Simulation summary

formula, system, theory, Ge–F separation for the bond created by the reaction [Å], MBO(Ge–F) for the bond formed during the reaction
complex of WHF5 with GeH3F formed when WF6 and GeH4 exchange ligands in the gas phase, singlet, ωB97X-D3(BJ), 1.82, 0.67